Relaxed structures from a DFT study of interstitial H near the interface of HfO2 on Ge(001)

They can include metastable forms and reference structures, such as a clean host or a free molecule. Learned potentials proposed many of the starting structures, and made any amorphous part.

A periodic cell (Ge88H5Hf37O86, net moment 1 μB), relaxed in r2SCAN:
216
Lattice="11.3521 0 0 0 11.3521 0 -0.0988 -0.4446 27.7928" pbc="T T T"
Ge 7.96 5.484 0.406
Ge 11.012 8.815 0.424
Ge 0.359 2.549 0.462
Ge 2.615 0.081 0.575
Ge 3.381 5.032 0.582
Ge 8.737 0.062 0.695
Ge 5.136 3.226 0.679
Ge 5.388 8.611 0.683
H 4.344 9.707 0.992
Ge 9.696 7.023 1.575
Ge 7.13 9.888 1.81
Ge 4.195 1.367 1.921
Ge 1.489 4.187 1.889
Ge 4.276 6.884 1.936
Ge 1.299 9.878 1.935
Ge 10.104 1.469 2.051
Ge 6.94 4.091 2.071
Ge 11.247 5.659 3.088
Ge 2.771 8.372 3.243
Ge 8.5 8.429 3.238
Ge 5.682 11.287 3.246
Ge 2.774 2.722 3.399
Ge 8.508 2.77 3.378
Ge 5.658 5.602 3.474
Ge 0.015 11.281 3.465
Ge 1.313 6.999 4.643
Ge 4.22 9.854 4.649
Ge 7.067 1.313 4.731
Ge 9.923 4.271 4.694
Ge 9.873 9.831 4.738
Ge 4.199 4.159 4.79
Ge 7.087 7.085 4.761
Ge 1.414 1.352 4.863
Ge 2.743 5.604 6.111
Ge 11.31 8.414 6.126
Ge 5.629 8.479 6.147
Ge 2.863 -0.098 6.183
Ge 8.465 -0.092 6.152
Ge 5.664 2.749 6.156
Ge 11.309 2.82 6.17
Ge 8.508 5.661 6.163
Ge 9.88 1.356 7.545
Ge 7.078 4.197 7.54
Ge 4.185 7.021 7.513
Ge 1.391 9.824 7.534
Ge 4.28 1.337 7.598
Ge 1.39 4.217 7.594
Ge 9.924 7.042 7.608
Ge 7.07 9.867 7.586
Ge 11.317 -0.092 8.937
Ge 5.619 5.607 8.941
Ge 5.693 -0.071 9.032
Ge 2.838 2.783 8.984
Ge 8.497 2.8 8.984
Ge -0.019 5.622 9.035
Ge 2.781 8.409 8.98
Ge 8.514 8.485 9.023
Ge 1.384 1.331 10.309
Ge 7.06 7.023 10.326
Ge 4.229 9.819 10.341
Ge 7.126 1.372 10.416
Ge 4.232 4.218 10.429
Ge 9.94 4.175 10.424
Ge 1.365 7.05 10.472
Ge 9.954 9.893 10.476
Ge 2.791 -0.094 11.706
Ge 0.024 2.695 11.818
Ge 5.675 2.767 11.818
Ge 8.502 5.669 11.768
Ge 5.631 8.399 11.765
Ge 8.6 0.04 11.898
Ge 2.743 5.586 11.881
Ge 0.003 8.482 11.987
Ge 4.144 1.343 13.097
Ge 7.052 9.934 13.063
Ge 7.241 4.102 13.151
Ge 4.195 6.998 13.227
Ge 1.319 4.153 13.288
Ge 9.893 7.007 13.345
Ge 1.484 9.975 13.329
Ge 10.061 1.372 13.443
Ge 5.52 -0.127 14.425
Ge 5.867 5.66 14.358
Ge 10.818 5.106 14.549
Ge 8.183 8.375 14.539
Ge 2.687 2.584 14.624
Ge 9.096 3.321 14.615
Ge 3.205 8.778 14.608
O 6.787 7.214 14.729
Ge 0.359 0.166 14.963
O 4.432 10.018 15.226
H 6.305 0.603 15.522
O 1.593 1.41 15.564
O 3.905 3.096 15.709
H 11.273 5.336 15.98
O 5.865 5.259 16.076
O 3.077 5.616 16.184
O 2.66 8.427 16.198
O 8.021 8.813 16.242
O 8.683 3.046 16.298
O 11.016 10.776 16.366
O 8.506 5.937 16.714
Hf 6.665 7.139 16.916
O 0.171 7.781 16.907
O 4.979 7.992 17.281
O 4.349 0.677 17.417
Hf 4.122 4.37 17.357
Hf 1.969 6.79 17.356
O 2.213 10.617 17.392
O 8.23 0.532 17.537
O 5.869 3.031 17.461
Hf 4.171 9.801 17.531
Hf 7.569 4.207 17.563
O 2.341 3.238 17.843
O 6.178 10.354 17.771
Hf 2.441 1.198 17.896
O 0.351 5.59 17.928
Hf 0.508 9.556 17.913
Hf 6.274 1.125 18.009
Hf 9.943 6.792 18.123
Hf 8.233 9.894 18.137
O 6.003 5.598 18.423
O 9.946 8.835 18.401
O 0.451 1.238 18.629
O 7.696 7.741 18.578
Hf 9.722 1.55 18.666
O 2.989 5.581 18.733
O 2.016 8.246 18.812
O 10.452 3.519 18.934
O 7.983 2.698 19.022
Hf 1 4.089 19.131
O 8.485 5.258 19.066
O 9.712 -0.31 19.413
O 4.051 9.854 19.571
O 4.277 3.636 19.833
O 0.884 10.225 19.838
O 5.754 0.846 19.895
O 2.838 1.041 19.86
Hf 6.905 6.46 20.003
O 7.533 10.055 20.049
O 10.341 6.696 20.06
Hf 9.093 3.946 20.546
O 5.946 8.101 20.614
Hf 0.836 0.777 20.722
Hf 3.465 5.371 20.724
Hf 2.422 9.057 20.715
O 9.994 1.841 20.783
O 1.193 2.804 20.774
O 1.368 5.324 20.773
Hf 5.658 10.184 20.786
Hf 4.436 2.017 20.918
Hf 9.15 10.287 21.223
O 3.338 7.282 21.3
O 7.898 5.42 21.426
O 5.398 5.725 21.498
O 10.523 4.511 21.829
Hf 10.868 6.71 21.943
O 0.816 8.337 22.046
O 9.339 8.456 22.001
O 1.92 10.84 22.029
O 4.079 9.48 22.099
O 10.778 -0.199 22.191
O 8.091 3.062 22.187
O 5.343 0.277 22.331
O 8.161 0.181 22.412
O 3.077 4.34 22.433
O 3.187 1.727 22.485
O 5.371 3.068 22.486
Hf 1.045 3.954 22.487
Hf 5.089 7.656 22.461
Hf 9.553 1.797 22.826
Hf 6.708 4.514 22.841
O 6.682 9.223 22.783
O 0.259 2.096 23.247
Hf 3.534 -0.138 23.349
O 0.835 5.826 23.427
Hf 0.536 9.838 23.391
O 9.557 6.436 23.53
O 6.737 6.676 23.476
Hf 8.284 8.108 23.798
Hf 6.668 -0.235 23.93
Hf 3.838 3.172 23.922
O 2.339 9.768 24.263
O 4.525 7.431 24.393
O 10.272 9.065 24.441
O 9.546 3.324 24.451
O 1.834 3.676 24.547
O 9.117 0.896 24.637
O 4.927 4.708 24.602
O 4.903 10.409 24.683
O 7.382 4.448 24.797
O 3.002 1.359 24.904
O 6.574 1.601 24.851
O 0.2 -0.092 25.018
O 7.901 9.826 24.998
Hf 1.038 1.771 25.136
Hf 9.342 5.303 25.156
Hf 1.476 5.708 25.372
Hf 6.018 6.237 25.462
O 8.078 6.915 25.602
Hf 3.58 8.827 25.577
Hf 9.682 10.604 25.621
Hf 8.164 2.437 25.665
O 2.117 7.497 25.819
O 11.051 5.631 26.126
O 11.163 2.483 26.605
O 5.196 7.913 26.726
O 2.75 4.86 26.759
H 0.211 8.026 26.884
O 8.453 0.598 27.018
O 8.688 4.003 27.009
O 3.117 10.123 27.016
H 5.551 2.398 27.07
O 6.409 5.617 27.394
O 1.469 0.905 27.627
O 9.836 9.803 27.613

A periodic cell (Ge88H5Hf37O86, net moment 1 μB), relaxed in r2SCAN:
216
Lattice="11.3521 0 0 0 11.3521 0 -0.0988 -0.4446 27.7928" pbc="T T T"
Ge 8.125 5.443 0.446
Ge 6.069 7.791 0.372
Ge 11.013 8.865 0.415
Ge 0.463 2.546 0.47
H 7.558 8.265 0.458
Ge 2.721 0.071 0.592
Ge 8.725 0.117 0.678
Ge 5.147 3.281 0.712
Ge 3.398 5.106 0.662
Ge 9.717 7.102 1.616
Ge 1.503 4.229 1.933
Ge 4.347 7.007 1.941
Ge 1.305 9.941 1.923
Ge 7.025 10.079 1.895
Ge 4.18 1.453 1.978
Ge 10.145 1.498 2.035
Ge 6.97 4.117 2.092
Ge 11.268 5.714 3.12
Ge 2.832 8.503 3.233
Ge 8.45 8.527 3.247
Ge 5.632 0.086 3.361
Ge 8.559 2.808 3.388
Ge 0.025 -0.032 3.477
Ge 2.763 2.784 3.458
Ge 5.692 5.661 3.488
Ge 1.388 7.053 4.629
Ge 9.946 4.32 4.726
Ge 4.233 9.93 4.723
Ge 7.122 1.394 4.796
Ge 4.228 4.21 4.814
Ge 7.105 7.136 4.796
Ge 9.883 9.874 4.756
Ge 1.408 1.387 4.899
Ge 2.777 5.652 6.132
Ge -0.006 8.452 6.116
Ge 2.848 -0.051 6.232
Ge 8.488 -0.059 6.19
Ge 5.685 2.813 6.198
Ge 11.312 2.855 6.202
Ge 8.52 5.702 6.185
Ge 5.639 8.516 6.18
Ge 4.289 1.38 7.624
Ge 9.887 1.396 7.595
Ge 1.413 4.252 7.608
Ge 7.093 4.25 7.59
Ge 4.191 7.068 7.562
Ge 9.953 7.078 7.614
Ge 1.385 9.861 7.578
Ge 7.078 9.902 7.618
Ge 11.315 -0.062 8.976
Ge 5.684 -0.048 9.046
Ge 2.846 2.814 9.003
Ge 8.493 2.83 9.019
Ge -0.008 5.644 9.032
Ge 5.618 5.643 8.975
Ge 2.775 8.445 9.015
Ge 8.527 8.508 9.027
Ge 1.4 1.356 10.348
Ge 7.102 1.392 10.438
Ge 9.96 4.204 10.444
Ge 7.066 7.055 10.353
Ge 4.218 9.861 10.39
Ge 4.231 4.241 10.464
Ge 1.353 7.064 10.493
Ge 9.941 9.917 10.505
Ge 2.788 -0.061 11.759
Ge 0.025 2.712 11.83
Ge 5.668 2.784 11.842
Ge 8.518 5.69 11.761
Ge 5.62 8.415 11.775
Ge 8.562 0.052 11.901
Ge 2.725 5.597 11.89
Ge -0.016 8.489 11.988
Ge 7.277 4.107 13.147
Ge 7.039 9.933 13.095
Ge 4.143 1.38 13.178
Ge 4.185 6.993 13.24
Ge 1.312 4.167 13.328
Ge 1.472 9.946 13.347
Ge 10.04 1.366 13.427
Ge 9.881 7.016 13.366
Ge 5.875 5.641 14.307
Ge 5.482 -0.165 14.456
Ge 9.111 3.302 14.622
Ge 10.797 5.113 14.563
Ge 8.169 8.363 14.555
Ge 3.167 8.739 14.632
Ge 2.605 2.555 14.688
O 6.746 7.22 14.713
Ge 0.25 0.091 14.913
O 4.367 9.999 15.246
O 1.465 1.349 15.534
H 6.291 0.498 15.585
O 5.811 5.186 16.018
H 11.243 5.368 15.99
O 3.544 2.844 16.11
O 2.557 8.442 16.225
O 8.699 2.99 16.321
O 2.961 5.617 16.349
O 7.979 8.789 16.268
O 10.86 10.792 16.337
O 8.431 5.903 16.679
Hf 6.548 7.089 16.868
O -0.031 7.902 17.027
O 4.922 8.037 17.198
O 4.288 0.517 17.342
Hf 1.794 6.885 17.426
O 8.052 0.469 17.486
O 5.76 2.998 17.497
Hf 7.468 4.149 17.479
Hf 3.954 4.385 17.536
O 2.044 10.624 17.529
Hf 3.983 9.782 17.57
Hf 2.384 1.286 17.719
O 0.219 5.632 17.93
Hf 6.177 1.073 17.954
Hf 0.215 9.698 18.044
O 2.156 3.311 18.082
Hf 9.788 6.701 18.211
Hf 8.138 9.795 18.161
O 6.075 10.247 18.192
O 5.807 5.592 18.367
Hf 9.703 1.524 18.506
O 7.579 7.674 18.534
O 0.462 1.178 18.575
O 9.826 10.872 18.844
O 2.771 5.658 18.881
O 1.844 8.312 18.892
O 9.829 8.599 18.872
O 8.003 2.676 18.982
O 10.423 3.45 18.968
O 8.291 5.22 18.981
Hf 0.868 4.243 19.284
O 3.923 9.864 19.584
O 2.841 1.088 19.743
O 4.21 3.729 19.823
O 5.728 0.934 19.855
Hf 6.752 6.398 19.945
O 7.724 10.145 20.135
O 0.557 10.193 20.067
O 10.195 6.117 20.186
Hf 9.034 3.986 20.48
O 5.934 8.124 20.514
O 10.062 1.348 20.61
Hf 5.721 10.201 20.581
Hf 0.965 0.831 20.677
O 1.232 2.852 20.813
Hf 3.379 5.405 20.832
Hf 2.392 9.068 20.759
Hf 4.393 2.055 20.853
O 1.222 5.425 21.004
Hf 9.566 10.341 20.956
O 3.319 7.325 21.33
O 7.807 5.379 21.35
O 5.336 5.745 21.476
O 10.442 3.916 21.912
Hf 10.966 6.716 21.938
O 9.518 8.533 21.916
O 4.157 9.505 22.042
O 2 10.806 21.999
O 8.055 2.966 22.072
O 0.876 8.298 22.142
O 5.429 0.267 22.219
O 8.36 0.093 22.346
O 10.888 -0.177 22.367
O 5.335 3.076 22.426
Hf 5.145 7.72 22.412
O 3.208 1.695 22.452
O 3.029 4.329 22.491
Hf 1.002 3.869 22.619
Hf 9.664 1.794 22.732
O 6.74 9.172 22.732
Hf 6.733 4.437 22.781
Hf 3.647 -0.172 23.292
O 0.363 2.01 23.362
O 9.544 6.407 23.373
O 6.778 6.663 23.372
O 0.659 5.705 23.528
Hf 0.593 9.848 23.471
Hf 6.811 -0.22 23.726
Hf 8.373 8.164 23.657
Hf 3.857 3.134 23.918
O 4.564 7.427 24.324
O 2.434 9.83 24.318
O 9.593 3.356 24.419
O 10.321 9.035 24.457
O 9.236 0.935 24.595
O 1.891 3.661 24.646
O 4.961 4.667 24.595
O 5.002 10.376 24.618
O 6.668 1.602 24.71
O 7.425 4.463 24.731
O 3.113 1.35 24.897
O 7.958 9.843 24.905
O 0.27 -0.155 25.146
Hf 9.408 5.329 25.064
Hf 1.144 1.698 25.22
Hf 6.08 6.235 25.263
Hf 1.479 5.715 25.438
O 8.123 6.921 25.493
Hf 8.218 2.432 25.586
Hf 3.703 8.85 25.57
Hf 9.691 10.613 25.598
O 2.189 7.511 25.731
O 11.036 5.7 26.172
O 11.244 2.497 26.631
O 5.311 7.788 26.61
O 2.725 4.932 26.855
H 0.212 8.079 26.875
O 8.478 0.627 26.978
O 8.7 4.021 26.953
H 5.528 2.442 27.094
O 3.406 9.963 27.235
O 6.507 5.688 27.443
O 1.609 0.917 27.585
O 9.798 9.818 27.616

A periodic cell (Ge88H5Hf37O86, net moment 1 μB), relaxed in r2SCAN:
216
Lattice="11.3521 0 0 0 11.3521 0 -0.0988 -0.4446 27.7928" pbc="T T T"
Ge 8.024 5.497 0.367
Ge 11.042 8.831 0.398
Ge 0.387 2.572 0.46
Ge 2.66 0.1 0.551
Ge 3.409 5.051 0.63
Ge 8.764 0.069 0.658
Ge 5.162 3.241 0.672
Ge 5.423 8.62 0.666
H 4.368 9.706 0.98
Ge 9.737 7.033 1.558
Ge 7.158 9.9 1.799
Ge 4.226 1.381 1.92
Ge 1.512 4.191 1.912
Ge 4.316 6.906 1.948
Ge 1.325 9.9 1.91
Ge 10.126 1.47 2.032
Ge 6.981 4.115 2.039
Ge 11.269 5.672 3.092
Ge 2.792 8.392 3.233
Ge 8.528 8.434 3.223
Ge 5.708 11.294 3.242
Ge 2.797 2.721 3.408
Ge 8.53 2.779 3.357
Ge 5.697 5.606 3.467
Ge 0.035 11.287 3.451
Ge 1.337 7.014 4.639
Ge 4.238 9.864 4.646
Ge 7.092 1.325 4.723
Ge 9.938 4.275 4.687
Ge 9.893 9.836 4.73
Ge 4.227 4.168 4.785
Ge 7.113 7.093 4.756
Ge 1.426 1.351 4.861
Ge 8.482 -0.088 6.149
Ge 2.763 5.612 6.108
Ge 11.325 8.418 6.125
Ge 5.643 8.48 6.141
Ge 2.871 -0.099 6.184
Ge 5.681 2.75 6.155
Ge 11.319 2.82 6.167
Ge 8.522 5.66 6.16
Ge 7.089 4.199 7.542
Ge 4.196 7.03 7.52
Ge 1.399 9.825 7.542
Ge 4.286 1.339 7.592
Ge 9.891 1.358 7.551
Ge 1.405 4.217 7.584
Ge 9.933 7.043 7.603
Ge 7.077 9.87 7.579
Ge 5.622 5.603 8.944
Ge -0.029 -0.094 8.95
Ge 5.687 -0.077 9.026
Ge 2.842 2.779 8.983
Ge 8.501 2.796 8.993
Ge -0.01 5.616 9.023
Ge 2.785 8.413 8.996
Ge 8.514 8.481 9.016
Ge 1.393 1.33 10.325
Ge 7.058 7.022 10.326
Ge 7.111 1.363 10.411
Ge 4.229 4.212 10.432
Ge 9.954 4.175 10.422
Ge 4.223 9.834 10.364
Ge 1.359 7.039 10.469
Ge 9.944 9.887 10.476
Ge 2.788 -0.081 11.754
Ge 0.023 2.687 11.828
Ge 5.669 2.76 11.823
Ge 8.513 5.67 11.758
Ge 5.621 8.391 11.768
Ge 8.57 0.026 11.89
Ge 2.732 5.574 11.883
Ge -0.01 8.467 11.978
Ge 7.262 4.09 13.128
Ge 7.04 9.913 13.076
Ge 4.147 1.366 13.16
Ge 4.183 6.983 13.226
Ge 1.31 4.151 13.311
Ge 1.463 9.936 13.332
Ge 10.029 1.353 13.418
Ge 9.885 6.999 13.354
Ge 5.873 5.634 14.321
Ge 5.494 -0.17 14.447
Ge 9.095 3.302 14.621
Ge 10.803 5.103 14.567
Ge 8.171 8.353 14.557
Ge 3.174 8.738 14.632
Ge 2.613 2.551 14.688
O 6.761 7.2 14.708
Ge 0.257 0.091 14.931
O 4.375 9.997 15.224
O 1.474 1.349 15.525
H 6.311 0.492 15.569
O 5.817 5.182 16.023
H 11.254 5.351 15.996
O 3.576 2.87 16.077
O 2.563 8.449 16.214
O 8.664 2.998 16.303
O 2.979 5.625 16.342
O 7.982 8.792 16.258
O 10.864 10.785 16.342
O 8.442 5.904 16.684
Hf 6.555 7.093 16.881
O 0.003 7.898 17.017
O 4.922 8.038 17.176
O 4.296 0.528 17.332
Hf 1.814 6.889 17.426
O 8.076 0.485 17.505
O 5.757 3.002 17.511
Hf 7.464 4.152 17.506
Hf 3.966 4.392 17.539
O 2.056 10.63 17.516
Hf 4.002 9.789 17.577
Hf 2.396 1.282 17.76
O 0.237 5.628 17.917
Hf 6.186 1.07 17.962
O 2.175 3.316 18.066
Hf 0.233 9.693 18.055
O 6.086 10.257 18.132
Hf 9.804 6.692 18.201
Hf 8.151 9.806 18.165
O 5.818 5.602 18.371
O 7.567 7.693 18.539
O 0.464 1.194 18.581
Hf 9.711 1.534 18.551
O 9.832 8.601 18.81
O 2.789 5.662 18.879
O 1.877 8.32 18.884
O 9.834 10.878 18.894
O 8.003 2.697 18.991
O 10.424 3.473 18.974
O 8.291 5.241 18.994
Hf 0.883 4.242 19.282
O 3.948 9.874 19.585
O 2.857 1.102 19.755
O 4.224 3.744 19.839
O 5.731 0.928 19.856
Hf 6.754 6.419 19.965
O 0.616 10.207 20.044
O 7.705 10.154 20.128
O 10.207 6.144 20.177
Hf 9.036 4.02 20.502
O 5.933 8.134 20.537
O 10.054 1.392 20.628
Hf 5.719 10.209 20.626
Hf 0.963 0.836 20.698
O 1.237 2.861 20.809
Hf 3.39 5.429 20.839
Hf 2.411 9.086 20.763
Hf 4.425 2.076 20.879
O 1.237 5.434 20.992
Hf 9.518 10.38 21
O 7.818 5.422 21.375
O 3.328 7.341 21.356
O 5.346 5.767 21.501
O 10.459 3.965 21.913
Hf 10.974 6.721 21.939
O 9.504 8.562 21.915
O 2.014 10.837 21.982
O 8.062 3.013 22.09
O 0.871 8.312 22.113
O 4.168 9.526 22.052
O 5.426 0.305 22.228
O 10.901 -0.157 22.347
O 8.351 0.131 22.354
O 3.211 1.741 22.455
O 5.353 3.11 22.451
O 3.042 4.369 22.506
Hf 5.158 7.731 22.457
Hf 1.021 3.883 22.615
O 6.735 9.207 22.726
Hf 9.659 1.841 22.75
Hf 6.73 4.502 22.832
Hf 3.643 -0.129 23.296
O 0.37 2.028 23.352
O 9.559 6.432 23.383
O 6.79 6.695 23.421
O 0.676 5.723 23.519
Hf 0.589 9.856 23.451
Hf 8.363 8.171 23.666
Hf 6.797 -0.193 23.761
Hf 3.877 3.183 23.938
O 2.437 9.819 24.235
O 9.607 3.382 24.409
O 4.597 7.452 24.377
O 10.331 9.047 24.449
O 9.268 0.96 24.6
O 1.889 3.676 24.644
O 4.993 4.71 24.604
O 5.004 10.423 24.613
O 6.7 1.625 24.738
O 7.452 4.492 24.765
O 3.113 1.376 24.895
O 7.968 9.867 24.898
O 0.293 -0.147 25.124
Hf 9.415 5.356 25.078
Hf 1.141 1.713 25.218
Hf 1.484 5.722 25.431
Hf 6.108 6.278 25.417
O 8.155 6.962 25.513
Hf 3.665 8.87 25.538
Hf 8.259 2.463 25.608
Hf 9.712 10.625 25.587
O 2.169 7.526 25.716
O 11.052 5.703 26.179
O 11.187 2.493 26.607
O 5.25 7.939 26.711
O 2.74 4.942 26.836
H 0.263 8.057 26.866
O 8.493 0.597 26.974
O 8.743 4.021 26.974
O 3.166 10.146 26.993
H 5.549 2.414 27.054
O 6.493 5.677 27.364
O 1.548 0.968 27.607
O 9.853 9.802 27.59

A periodic cell (Ge88H5Hf37O86, charge -1), relaxed in r2SCAN:
216
Lattice="11.3521 0 0 0 11.3521 0 -0.0988 -0.4446 27.7928" pbc="T T T"
H 5.779 11.104 0.064
Ge 0.396 2.504 0.502
Ge 8.215 5.573 0.545
Ge 5.872 7.996 0.492
Ge 11.028 8.823 0.459
Ge 2.678 0.076 0.609
Ge 8.75 0.072 0.655
Ge 5.133 3.263 0.689
Ge 3.344 5.058 0.7
Ge 6.62 10.296 1.111
Ge 9.774 7.113 1.779
Ge 4.183 1.43 1.971
Ge 6.973 4.132 2.045
Ge 1.481 4.15 1.973
Ge 4.279 6.92 2.003
Ge 1.302 9.919 1.957
Ge 10.126 1.411 2.084
Ge 11.292 5.656 3.167
Ge 8.305 8.593 3.153
Ge 5.667 11.274 3.182
Ge 2.794 8.434 3.264
Ge 8.53 2.77 3.362
Ge 2.764 2.718 3.473
Ge 5.705 5.618 3.518
Ge 0.005 11.24 3.539
Ge 7.121 1.249 4.692
Ge 9.946 4.241 4.73
Ge 1.39 6.984 4.679
Ge 9.854 9.72 4.741
Ge 4.284 9.84 4.674
Ge 4.25 4.138 4.815
Ge 7.196 7.082 4.776
Ge 1.426 1.308 4.913
Ge 5.712 2.687 6.143
Ge 2.81 5.586 6.144
Ge 0.001 8.39 6.142
Ge -0.023 2.784 6.203
Ge 8.527 5.614 6.196
Ge 5.687 8.43 6.153
Ge 2.9 11.22 6.208
Ge 8.515 11.213 6.15
Ge 4.31 1.312 7.614
Ge 9.896 1.32 7.578
Ge 7.109 4.14 7.564
Ge 1.424 4.196 7.607
Ge 4.227 7.011 7.555
Ge 9.958 7.006 7.62
Ge 1.426 9.787 7.569
Ge 7.09 9.852 7.598
Ge 5.649 5.564 8.948
Ge -0.005 -0.123 8.956
Ge 5.705 -0.105 9.044
Ge 2.865 2.757 8.991
Ge 8.516 2.757 9.015
Ge 0.011 5.591 9.038
Ge 2.812 8.387 9.016
Ge 8.539 8.457 9.015
Ge 1.417 1.303 10.338
Ge 7.082 6.995 10.334
Ge 7.125 1.336 10.438
Ge 9.976 4.147 10.439
Ge 4.239 9.81 10.394
Ge 4.252 4.191 10.451
Ge 1.379 7.015 10.49
Ge 9.966 9.862 10.489
Ge 2.811 -0.1 11.759
Ge 0.046 2.662 11.825
Ge 5.692 2.742 11.835
Ge 8.542 5.649 11.752
Ge 5.645 8.36 11.767
Ge 8.594 0.003 11.892
Ge 2.755 5.553 11.886
Ge 0.011 8.447 11.983
Ge 7.295 4.075 13.142
Ge 7.066 9.888 13.078
Ge 4.168 1.348 13.178
Ge 4.205 6.958 13.244
Ge 1.336 4.124 13.314
Ge 1.488 9.915 13.35
Ge 10.056 1.328 13.429
Ge 9.904 6.979 13.36
Ge 5.905 5.619 14.308
Ge 5.52 -0.195 14.44
Ge 9.128 3.274 14.616
Ge 10.825 5.075 14.551
Ge 8.198 8.342 14.551
Ge 3.193 8.72 14.631
Ge 2.631 2.529 14.69
O 6.77 7.203 14.712
Ge 0.272 0.07 14.918
O 4.395 9.984 15.243
O 1.485 1.331 15.54
H 6.326 0.466 15.575
O 5.852 5.176 16.025
H 11.272 5.329 15.978
O 3.541 2.838 16.131
O 2.589 8.447 16.233
O 8.711 2.993 16.323
O 7.988 8.796 16.26
O 3.001 5.622 16.362
O 10.88 10.786 16.351
O 8.461 5.915 16.675
Hf 6.568 7.097 16.862
O 0.012 7.898 17.015
O 4.946 8.043 17.206
O 4.314 0.527 17.339
Hf 1.826 6.893 17.432
O 8.075 0.481 17.494
O 5.77 3.008 17.51
Hf 7.483 4.16 17.472
O 2.07 10.638 17.535
Hf 3.976 4.39 17.554
Hf 4.007 9.793 17.561
Hf 2.415 1.3 17.724
O 0.25 5.634 17.927
Hf 6.197 1.084 17.965
Hf 0.238 9.698 18.046
O 2.19 3.322 18.113
Hf 9.818 6.699 18.191
Hf 8.161 9.805 18.16
O 6.094 10.263 18.189
O 5.821 5.604 18.369
Hf 9.721 1.538 18.514
O 7.589 7.693 18.53
O 0.484 1.2 18.577
O 9.844 8.605 18.814
O 2.797 5.666 18.898
O 1.864 8.319 18.895
O 9.844 10.886 18.87
O 8.02 2.694 18.98
O 10.444 3.468 18.97
O 8.306 5.237 18.971
Hf 0.891 4.259 19.298
O 3.942 9.881 19.576
O 2.874 1.119 19.758
O 5.74 0.958 19.863
O 4.24 3.749 19.876
Hf 6.766 6.428 19.938
O 0.597 10.21 20.055
O 7.729 10.172 20.135
O 10.22 6.135 20.179
Hf 9.052 4.013 20.471
O 5.953 8.156 20.512
O 10.061 1.378 20.611
Hf 5.728 10.235 20.585
Hf 0.984 0.85 20.668
O 1.241 2.87 20.833
Hf 2.41 9.099 20.756
Hf 4.423 2.079 20.909
Hf 3.393 5.427 20.855
O 1.238 5.441 21.011
Hf 9.548 10.411 20.984
O 7.844 5.435 21.339
O 3.339 7.354 21.33
O 5.358 5.773 21.475
O 10.447 3.926 21.919
Hf 10.971 6.745 21.942
O 9.536 8.587 21.908
O 4.175 9.551 22.04
O 2.019 10.843 21.986
O 8.051 3.013 22.052
O 0.892 8.319 22.131
O 5.428 0.328 22.228
O 10.913 -0.124 22.36
O 8.363 0.148 22.366
Hf 5.158 7.759 22.405
O 3.206 1.751 22.483
O 5.338 3.142 22.517
O 3.037 4.393 22.545
Hf 1.011 3.893 22.637
O 6.748 9.222 22.732
Hf 9.669 1.852 22.751
Hf 6.771 4.498 22.771
Hf 3.646 -0.12 23.305
O 0.352 2.06 23.408
O 9.532 6.447 23.365
O 6.757 6.703 23.374
O 0.642 5.725 23.521
Hf 0.598 9.876 23.451
Hf 8.377 8.21 23.658
Hf 6.799 -0.186 23.755
Hf 3.851 3.207 23.991
O 4.577 7.486 24.314
O 2.437 9.865 24.284
O 9.543 3.416 24.427
O 10.331 9.065 24.438
O 9.326 0.978 24.607
O 5.004 10.434 24.628
O 1.869 3.696 24.683
O 7.365 4.564 24.723
O 6.756 1.615 24.771
O 4.86 4.727 24.813
O 3.109 1.398 24.927
O 7.979 9.903 24.909
O 0.31 -0.147 25.14
Hf 9.348 5.39 25.081
Hf 1.131 1.722 25.261
Hf 6.06 6.306 25.294
Hf 1.437 5.727 25.455
O 8.11 7.024 25.463
Hf 3.644 8.856 25.564
Hf 9.735 10.637 25.604
Hf 8.299 2.424 25.666
O 2.142 7.536 25.658
O 10.986 5.738 26.159
O 11.171 2.481 26.658
O 5.138 7.734 26.651
O 8.619 4.151 26.946
O 2.58 4.999 26.949
H 0.239 8.034 26.927
O 8.604 0.669 26.983
H 5.496 2.415 27.067
O 3.28 9.952 27.206
O 1.554 0.909 27.587
O 6.733 6.112 27.627
O 9.838 9.787 27.602
